DFT (r2SCAN) run on diffusion of the pair of substitutional C and a vacancy on N sites along the Σ13 (510)[001] symmetric tilt grain boundary in rock-salt TiN (remark: not checked against measurements) finished: segregation energy relative to the same defect in bulk TiN (negative = favourable) = -0.20 eV